First-principles data

1. S3Se3Sn2Zr, sheet: rSCAN (remark: doubtful: it includes the strain energy of another functional's geometry) energy of mixing from ZrSn2S6 and ZrSn2Se6 as such sheets -5.776 meV/atom